## In$_7$P$_3$As$_3$Sb (Imm2, orthorhombic), neutral Sb-on-P antisite defect (site 2 of 3), 28-atom cell, chemical potentials of the pure elements
PBEsol results
defect formation enthalpy ΔH$_f$: 0.4 eV

## Cu3SbTe4 (I-42m), neutral Cu vacancy (site 1 of 2), 40-atom cell, from the pure elements
r2SCAN+SOC results
remark: doubtful: it includes the strain energy of another functional's geometry
defect formation enthalpy ΔH$_f$: 0.3 eV

## ScSnO$_2$ (R$\bar{3}$m, rhombohedral), neutral Sn interstitial, 28-atom cell, chemical potentials of the pure elements
GAM results
remark: doubtful: it includes the strain energy of another functional's geometry
defect formation enthalpy ΔH$_f$: 5.4 eV

## HfTa$_2$TiO$_8$ (Cm, monoclinic), neutral missing O atom (site 7 of 8), 36-atom cell, chemical potentials of the pure elements
HSE06 results
remark: doubtful: it includes the strain energy of another functional's geometry
defect formation enthalpy ΔH$_f$: 6.3 eV

## Ca$_4$Sb$_2$S (I$\bar{4}$2d, tetragonal), neutral missing Ca atom, 28-atom cell, chemical potentials of the pure elements
HSE06 results
remark: doubtful: it includes the strain energy of another functional's geometry
defect formation enthalpy ΔH$_f$: 3.4 eV

## Cd$_5$Hg$_2$Se$_7$ (P1, triclinic), neutral Hg-on-Cd antisite defect (site 3 of 5), 28-atom cell, chemical potentials of the pure elements
HSE06 results
remark: doubtful: it includes the strain energy of another functional's geometry
defect formation enthalpy ΔH$_f$: 0.9 eV

## NaBiHf$_2$O$_6$ (R3, rhombohedral), neutral interstitial H atom, 40-atom cell, chemical potentials of the pure elements
SevenNet-l3i5 (machine-learned potential) results
defect formation enthalpy ΔH$_f$: 0.9 eV

## Hg7SeTe6 (Cm), neutral Hg-on-Te antisite (site 4 of 6), 42-atom cell, from the pure elements
LDA results
remark: doubtful: it includes the strain energy of another functional's geometry
defect formation enthalpy ΔH$_f$: 1.6 eV

## Hf5MoSi4 (P4/m), neutral Mo interstitial, 30-atom cell, from the pure elements
HSE06 results
remark: doubtful: it includes the strain energy of another functional's geometry
defect formation enthalpy ΔH$_f$: 4.7 eV

## LaRhAl$_{11}$ (P$\bar{1}$, triclinic), neutral La-on-Al antisite defect (next to 12 Al, 1 La and 1 Rh), 26-atom cell, chemical potentials of the pure elements
r2SCAN results
defect formation enthalpy ΔH$_f$: 0.6 eV

## AuSn$_3$Sb$_2$ (I4/mmm, tetragonal), neutral missing Au atom, 30-atom cell, chemical potentials of the pure elements
HSE06 results
remark: doubtful: it includes the strain energy of another functional's geometry
defect formation enthalpy ΔH$_f$: 0.9 eV

## Mo$_4$SSe$_5$Te$_2$ (P1, triclinic), neutral missing Se atom (site 5 of 5), 24-atom cell, chemical potentials of the pure elements
rVV10 results
remark: doubtful: it relaxed to a cell whose proportions differ from the given one's by over 8%
defect formation enthalpy ΔH$_f$: 2.9 eV